crystal, symmetry, case, theory, remark, result
sinoite (disilicon dinitride oxide), -, K_Si, DD-RSH-CAM, -, "shortest K–O bond length, q = -1 2.29 angstrom; displacement of K from the lattice site in charge state -1 2.58 angstrom; shortest K–O bond length, q = -2 2.30 angstrom; displacement of K from the lattice site in charge state -2 2.19 angstrom; shortest K–O bond length, q = -3 2.29 angstrom; displacement of K from the lattice site in charge state -3 2.12 angstrom"
hexagonal La2O3, P-3m1, interstitial K, HSE06, this charge state isn't settled, "shortest K–O bond length, q = +1 2.48 angstrom; shortest K–O bond length, q = -1 2.45 angstrom"
monoclinic hafnium(IV) oxide, P21/c, K_Hf, HSE06, -, "shortest K–O bond length, q = -3 2.30 angstrom; displacement of K from the lattice site in charge state -3 0.11 angstrom"
rutile tin(IV) oxide, P42/mnm, K_i, DD-RSH-CAM, -, "shortest K–O bond length, q = +1 2.22 angstrom"
alpha-gallium sesquioxide, -, K_i, r²SCAN, -, "shortest K–O bond length, q = +1 2.25 angstrom"